DFT results

We ran GGA-PBEsol on a Cr substitutional on Fe (site 1 of 2) in cesium iron oxide (Cs6Fe2O5) (Cm) (1 in 4) and found that its total spin moment ms of the cell is 2 μB and its max. atomic spin moment ms is 2.947 μB.

We ran TASK on a Gd substitutional on La in lanthanum oxide (LaO2) (Immm) (1 in 10) and found that its total spin moment ms of the cell is 7 μB and its max. atomic spin moment ms is 6.750 μB.

When P substituting for B in BaIrRhB2 (I-4m2) (1 in 10) is calculated with r²SCAN, the density of states N(E) averaged over approximately EF ± 0.4 eV is 0.277 states/eV per atom.

When a 2D sheet of 12H-CdI2 (P-3m1) (2 layers) is calculated with HSE06+D3, the avg. NN distance rNN is 3.003 angstrom, the geometric thickness (center to center of the outermost atoms) is 10.55 angstrom and the average layer-to-layer distance is 7.125 angstrom.

We ran GGA-PBEsol on a (100)-oriented surface of francium gold selenide (FrAuSe) (Cmcm) (10.9 Å film) and found that its surface energy per unit area is 0.1 J m-2.

When C1 Hf1 N1 Zr1 (11-20) (P3m1) (4.8 Å film) is calculated with HSEsol (remark: doubtful: it includes the strain energy of another functional's geometry), the surface energy per unit area is 3.2 J m-2.

We ran r2SCAN+D3(BJ)-ATM on Hg3 S2 Se1 (010) (Cc) (6.3 Å film) and found that its surface energy per unit area is 0.3 J m-2.

We ran HSE on a (11-20)-oriented surface of PdAu3In3Sn3 intermetallic (P3m1) (6.7 Å film) (remark: doubtful: it includes the strain energy of another functional's geometry) and found that its surface energy per unit area is 0.7 J m-2.